First-principles data

formula, symmetry, method, max. longitudinal piezo coefficient e [C m⁻²], largest longitudinal piezoelectric charge coefficient [pC/N], maximum piezoelectric strain constant in shear [pC/N], absolute hydrostatic piezoelectric constant d_h [pC/N], effective g_33 along the optimum direction [mV m/N], (k_t²)_max [%]
NiNb₂O₆, P321, r2SCAN+U and HSE06, 0.03, 0.1, 8.6, 0.0, 0.5, 0.0